* CdZnO2 (P3m1, No. 156), neutral native zinc interstitial, relative to the pure elements, supercell of 36 atoms: MACE-MPA-0 (machine-learned potential) E_f 1.09 eV
* Mg3Zn5O8 (P3m1), neutral Mg vacancy (site 3 of 3), 48-atom cell, from the pure elements: DFT (PBEsol) E_f 8.46 eV
* Mg2CdZnO4 (Pm, No. 6), neutral vacant oxygen site (next to 1 Cd, 1 Mg and 2 Zn), relative to the pure elements, supercell of 32 atoms: PBE+D3 (remark: doubtful: it includes the strain energy of another functional's geometry) E_f 3.43 eV
* PdAu (R-3m, No. 166), neutral vacant palladium site, biaxial ε_∥ = -0.5% in (0001) ({111} in cubic indices), 32 atoms/cell, Pd-rich chemical potentials: PET-OMat-S (machine-learned potential) E_f 1.05 eV
* YCo2Ge2 (I4/mmm), neutral Co vacancy, 25-atom cell, from the pure elements: DFT (PBEsol) E_f 0.76 eV
* Mg6CdZnO8 (P2/m, No. 10), neutral hydrogen at an interstitial site, relative to the pure elements, supercell of 32 atoms: DFT (PBEsol) (remark: doubtful) E_f 2.08 eV
* CrB-type YbSi (Cmcm), neutral Ar interstitial, 32-atom cell, Yb-rich: PET-OMat-S (machine-learned potential) E_f 4.30 eV
* silicon dioxide (Ima2, No. 46), neutral vacant silicon site, 36-atom supercell, Si-rich conditions: DFT (PBE) (remark: doubtful) E_f 15.87 eV
* HfTiN2 (P4/mmm), neutral Hf vacancy, 32-atom cell, from the pure elements: DFT (PBE) (remark: doubtful: it includes the strain energy of another functional's geometry) E_f 3.27 eV
* MgCdZn3Se5 (Imm2), neutral Cd-on-Zn antisite (site 2 of 3), 30-atom cell, from the pure elements: DFT-LDA (remark: doubtful: it includes the strain energy of another functional's geometry) E_f 0.16 eV
* Sb4S3Te3, neutral vacant antimony site (next to 4 S and 2 Te) in a sheet, relative to the pure elements, supercell of 20 atoms: PET-OMat-S (machine-learned potential) E_f 1.64 eV
* nickel monoxide (R-3m, No. 166), neutral vacant nickel site, 28-atom supercell, O-rich conditions: DFT (PBEsol) (remark: doubtful) E_f -1.45 eV
* Li2Ga (Cmcm, No. 63), neutral vacant lithium site (8-fold site), 36-atom supercell, Ga-rich conditions: DFT (PBEsol) E_f 0.30 eV
* half-Heusler HfPdSn (F-43m, No. 216), neutral vacant palladium site, relative to the pure elements, supercell of 24 atoms: PET-OMat-S (machine-learned potential) E_f 2.78 eV
* YSc4Al2N7 (Cm), neutral Sc vacancy (site 4 of 4), 42-atom cell, from the pure elements: r2SCAN meta-GGA E_f 9.59 eV
* Ga2AlSb3 (I-4m2, No. 119), neutral vacant antimony site (next to 4 Ga), in-plane strain: -1% biaxial, plane: (001), cell size: 30 atoms, μ_i = μ_i(pure element): SevenNet-l3i5 (machine-learned potential) E_f 1.84 eV
* SnBi4Te7 (P-3m1), neutral Bi-on-Te antisite (site 1 of 4), 36-atom cell, from the pure elements: optB88-vdW (remark: doubtful: it includes the strain energy of another functional's geometry) E_f 1.30 eV
* w-boron nitride, neutral native nitrogen interstitial, 36-atom supercell, B-rich conditions: WC (remark: doubtful: it includes the strain energy of another functional's geometry) E_f 11.37 eV
* ScInN2 (P3m1, No. 156), neutral oxygen at an interstitial site, relative to the pure elements, supercell of 36 atoms: DFT (PBEsol) E_f 0.37 eV
* alumotantite (aluminium tantalate), neutral tantalum-on-aluminum antisite, relative to the pure elements, supercell of 48 atoms: DFT (PBEsol) E_f 3.33 eV
* MgCdSSe (P3m1), neutral S-on-Se antisite, 36-atom cell, from the pure elements: r2SCAN+D3(BJ)-ATM E_f -0.35 eV
* AlIn3P4 (P-43m, No. 215), neutral vacant phosphorus site, relative to the pure elements, supercell of 32 atoms: DFT-LDA (remark: doubtful: it includes the strain energy of another functional's geometry) E_f 3.13 eV
* KBiS2 (R-3m), neutral Bi vacancy, 28-atom cell, from the pure elements: PBE+D3 (remark: doubtful: it includes the strain energy of another functional's geometry) E_f 4.92 eV
* Si3GeSn2 (P1, No. 1), neutral tin-on-silicon antisite (site 4 of 6), relative to the pure elements, supercell of 24 atoms: PET-OMAD-S (machine-learned potential) E_f 0.04 eV